Simulation summary

spinel CoFe<sub>2</sub>O<sub>4</sub> was studied in HSE06 hybrid DFT, where its calculated energy gap equals 1.70 eV.
Within HSE06 hybrid DFT, CH8CuN2O5P2 in C2/c is found to have a calculated energy gap of 4.04 eV.
Ba<sub>3</sub>Sb<sub>2</sub> in P-3m1 was studied in HSE06 hybrid DFT, where its calculated energy gap equals 0.64 eV.
Within r2SCAN meta-GGA, Nd(IO<sub>3</sub>)<sub>3</sub> in P2<sub>1</sub>/c (remark: 4f levels left out) is found to have a calculated energy gap of 3.94 eV.
Cu7Cd4As in Pnnm was studied in r2SCAN meta-GGA, where its calculated energy gap equals 0.00 eV.
YTa<sub>3</sub>O<sub>9</sub> in P2<sub>1</sub>/m was studied in GW (G₀W₀@r²SCAN), where its calculated energy gap equals 5.25 eV.
Rb<sub>4</sub>K<sub>2</sub>Hg<sub>2</sub>O in C2/m was studied in HSE06 hybrid DFT, where its calculated energy gap equals 0.00 eV.
Within HSE06 hybrid DFT, SrAuScS<sub>3</sub> in Pnma is found to have a calculated energy gap of 0.83 eV.
K<sub>2</sub>ThTe<sub>3</sub>O<sub>12</sub> in Pnma was studied in r2SCAN meta-GGA, where its calculated energy gap equals 2.62 eV.
La<sub>3</sub>PuO<sub>8</sub> in Cmcm was studied in r²SCAN+U, where its calculated energy gap equals 2.02 eV.
Within r2SCAN meta-GGA, V<sub>6</sub>CrGa in Pm-3 is found to have a calculated energy gap of 0.00 eV.
NiTa<sub>3</sub>S<sub>6</sub> in P6<sub>3</sub>22 was studied in HSE06 hybrid DFT, where its calculated energy gap equals 0.00 eV. Measurements on it find a band gap of 0 eV (metallic, no gap).
Within HSE06 hybrid DFT, Rb<sub>2</sub>CoAuO<sub>4</sub> in Amm2 is found to have a calculated energy gap of 3.92 eV.
HgSnBi<sub>2</sub> in R-3m was studied in HSE06 hybrid DFT, where its calculated energy gap equals 0.00 eV.
Within r²SCAN+rVV10, C<sub>7</sub>H<sub>11</sub>NO<sub>8</sub>Sr in P-1 is found to have a calculated energy gap of 3.90 eV.
Hf<sub>3</sub>GeO<sub>8</sub> in I-42m was studied in HSE06 hybrid DFT, where its calculated energy gap equals 6.38 eV.
Within HSE06 hybrid DFT, CoTa<sub>4</sub>S<sub>8</sub> in P6<sub>3</sub>/mmc is found to have a calculated energy gap of 0.00 eV.
Within HSE06 hybrid DFT, FeRuSi<sub>2</sub> in P4/mmm is found to have a calculated energy gap of 0.00 eV.
Within HSE06 hybrid DFT, Sr<sub>3</sub>ScBi<sub>3</sub> in C2/m is found to have a calculated energy gap of 1.08 eV.
Y<sub>4</sub>MgAgAl<sub>2</sub> in R-3m was studied in r2SCAN meta-GGA, where its calculated energy gap equals 0.00 eV.
Within HSE06 hybrid DFT, NaPmS<sub>2</sub> in R-3m (remark: 4f levels left out) is found to have a calculated energy gap of 3.10 eV.
Within r2SCAN meta-GGA, Ba2CuOsO6 in I4/mmm is found to have a calculated energy gap of 0.00 eV.
Within GW (G₀W₀@r²SCAN), SrRuTeO<sub>6</sub> in P312 is found to have a calculated energy gap of 1.40 eV.
C<sub>16</sub>H<sub>24</sub>CaN<sub>6</sub>O<sub>10</sub>S<sub>4</sub> in P-1 was studied in HSE06 hybrid DFT, where its calculated energy gap equals 3.59 eV.